DFT results

Li2CaO2 (P-3m1) (gap: G0W0, wavelength: 193, thickness: 500) was studied in r2SCAN with independent particles and G0W0's gap, at long wavelengths, where its long-wave refractive index by independent particles equals 1.68 and its long-wave birefringence by independent particles equals 0.002.

CaY3H11 (R3m) was studied in r²SCAN, where its density equals 3.60 g/cm³, its energy above competing phases equals 3 meV/atom and its cohesive energy equals 3.38 eV/atom.

AsTeI (P2₁/m) was studied in r2SCAN+D4, where its formation energy equals -0.12 eV per atom.

Within VASP (PBE, initial state), HO–Si–CH2–Si(NH)–NH2 dimers at −1% strain is found to have a O 1s shift of -0.59 eV and a Si 2p shift of the right atom of 0.33 eV.